DFT results

Task: estimate the PET-OMat-S (machine-learned potential) result for La6CoSn2 in P-62m.
Answer: bulk modulus 41 GPa

Task: estimate the PBEsol result for AgCuHgGeSe4 in Ama2.
Answer: density of states within about 0.4 eV of the Fermi level 0.394 states/eV per atom and energy relative to the I-4 order 67.43 meV/atom

Task: estimate the HSE06 result for PdTeO3 in P21/m (+2% biaxial strain in the (001) plane, other dimensions held).
Answer: onset of strong absorption (10 per μm) 3.359 eV, reflectance at 589 nm 16.11 %, refractive index at 589 nm 2.341, extinction coefficient at 589 nm 0.000, refractive index at 193 nm 2.004 and extinction coefficient at 193 nm 1.130

Q: What does vdW-DF2 give for AlGaS2 in Cm?
A: The hole mass (harmonic mean over directions) is 0.619 m_e.

Task: estimate the PBEsol result for CaMoN2 in Pmmn.
Answer: lowest optical phonon at the zone centre (negative if imaginary) 107.6 cm⁻¹

Task: estimate the r2SCAN result for BaMgO2 in P4/mmm.
Answer: formation energy -2.2 eV per atom

Task: estimate the r2SCAN result for KBiF6 in R-3.
Answer: formation energy -2.4 eV per atom

Q: What does PBEsol give for CaRhPtSi2 in I-4m2?
A: The calculated band gap is 0.0 eV.

Q: What does r²SCAN+rVV10 give for Sn4Se3SC4N4F4 in Pm (+0.75% biaxial strain in the (001) plane)?
A: The lattice constant a is 7.739 Å, the lattice constant b is 4.334 Å, the lattice constant c is 12.05 Å, the density is 3.797 g/cm³, the mean distance to the nearest neighbour is 1.706 Å and the shortest distance from F to its first shell of neighbours is 2.202 Å.

Task: estimate the HSE06 result for Fe2GaC in P-6m2.
Answer: net magnetic moment 0.0 μB per atom

Task: estimate the LDA result for Mg5AgIn in P4/mmm (remark: doubtful: it includes the strain energy of another functional's geometry).
Answer: formation energy -0.1 eV per atom

Q: What does r²SCAN+rVV10 give for Cr2Te2BrI in Pmm2 (spins alternating (110) planes)?
A: The net magnetic moment is 0.0 μB per atom.

Q: What does EAM (force field) give for FePd in R-3m?
A: The shear modulus (Hill average) is 52.84 GPa, the Young's modulus (Hill average) is 143.8 GPa, the elastic constant C11 is 269.6 GPa, the elastic constant C12 is 135.7 GPa, the elastic constant C13 is 113.7 GPa and the elastic constant C33 is 282.3 GPa.

Q: What does PBEsol give for CeAl in Cmcm (remark: doubtful)?
A: The mean distance from the Al site to its 2 nearest neighbours is 2.640 Å.

Task: estimate the PET-OMAD-S (machine-learned potential) result for NbWGe2Si2 in C2/m (remark: without LO-TO splitting).
Answer: highest zone-center phonon frequency 344 cm⁻¹

Task: estimate the PBEsol result for PtNi2CuGa4 in P4mm.
Answer: lowest optical phonon at the zone centre (negative if imaginary) 51.16 cm⁻¹